Simulation summary

rhombohedral perovskite AlLaO3, hydrogen–vacancy defect pair (H_{i}–V_{O}), charge +1, C2 symmetry, local vibrational mode: the 3rd highest of 3 by HSE06 at r2SCAN's lattice (remark: the H fills the vacancy) => harmonic wavenumber (80-site cell, one k-point) 963 cm-1